Simulation summary

Calculations on CsBaAs (P4/nmm) with G₀W₀@r2SCAN (with r2SCAN's spin-orbit coupling added) yield a computed Eg^dir (G0W0+SOC) of 1.84 eV and a smallest vertical gap minus band gap by single-shot GW including spin-orbit effects of 0.00 eV.
Calculations on Ba4O10Ti3 (Fmm2, no. 42) with r2SCAN yield a total magnetic moment per atom of 0.00 Bohr magnetons per atom.
With HSE06+D3, we obtain for BrClHSc (Cmc2_1, no. 36) a formation energy per atom of -1.69 eV per atom.
Calculations on K2PtTe (Cmcm, no. 63) with r2SCAN+rVV10 yield a total magnetic moment per atom of 0.00 Bohr magnetons per atom.